First-principles data

We ran MS2 on intermetallic Fe3Ni5 (No. 123) (at 9 GPa) and found that its density of states within about 0.2 eV of the Fermi level is 0.571 states/eV per atom, its spin polarisation near the Fermi level is -49.16 % and its largest spin moment on one atom is 2.753 μB.
When intermetallic Pt3Al (No. 59) is calculated with vdW-DF, the density of states within about 0.2 eV of the Fermi level is 0.818 states/eV per atom.
We ran vdW-DF3-opt2 on intermetallic TiNi4Cu (No. 216) (at 10 GPa) and found that its density of states within about 0.2 eV of the Fermi level is 0.602 states/eV per atom.
When LaLuAsBi (No. 160) is calculated with LDA, the density of states within about 0.2 eV of the Fermi level is 0.176 states/eV per atom and the mean Fermi velocity is 5.497 10⁵ m/s.